Compound, Space group, Case, Method, Result, lab value
hexagonal Sc1 Zr3, P6_3/mmc, -, LDA, shear modulus 44 GPa; elastic modulus (E) 115 GPa, -
orthorhombic S2 Sc2 Se1, Fddd, -, r2SCAN, theoretical band-gap energy 1.06 eV, -
sigma-Ni2P2O7, P2_1/c, -, r2SCAN+U, calculated density 4.23 g/cc; decomposition energy ΔEd (compound minus competing phases) -12 meV per atom, "Ni2P2O7 (β, C2/m): density 4.1698 g/cm³ (single crystal, 853 K, X-ray density, high-temperature Weissenberg X-ray)"
LN-type ZnSnO3, -, -, HSE06, first-stage gravimetric O2 release capacity 13.8 %, -
rhombohedral Mg1 O3 Pb1, R3c, -, HSE06, theoretical Eg^dir 2.20 eV; theoretical SOC-corrected band gap 2.18 eV; calculated density 7.77 g/cc; decomposition energy ΔEd (compound minus competing phases) 4 meV per atom, -
BaTiO3, Amm2, interstitial Co, "r2SCAN, against HSE06's band edges", deepest defect level measured from the nearest band edge 1.75 eV, -
half-Heusler ScPdSb, -, -, r2SCAN, calculated density 7.11 g/cc; decomposition energy ΔEd (compound minus competing phases) -202 meV per atom; cohesive energy 4.70 eV atom⁻¹, -
trigonal O1 Sc6, P-31m, -, r2SCAN+rVV10, bulk modulus B0 74 GPa, -
monoclinic Bi1 In1 Te3, P2_1/m, -, r2SCAN+rVV10, E_form -0.23 eV atom⁻¹, -
Nb3Te4, P63/m, (10-10) surface, r2SCAN+rVV10, surface energy σ 0.66 J/m2, -
OsNb8Mo3O32, P1, -, HSE06, theoretical band-gap energy 1.59 eV, -
hexagonal O8 Sn3 Zn2, P6_3mc, -, r2SCAN, bulk modulus B0 141 GPa, -
hexagonal Ba1 Cu2 Zn3(10-10) surface, P6/mmm, -, the study of adsorption in HSE06+D4 (starting from r2SCAN+rVV10's structures), ΔE_ads of H (HSE06-D4) -0.444 eV, -
hexagonal Eu1 In2(10-12) surface, P6_3/mmc, -, r2SCAN, work function φ 3.52 eV, -
Hf2Ti3N4, P-3m1, -, r2SCAN+rVV10, net magnetic moment μ 0.00 μ_B/atom, -
triclinic Al40 O95 S1 Sc24, P1, -, r2SCAN, E_form -3.45 eV atom⁻¹, -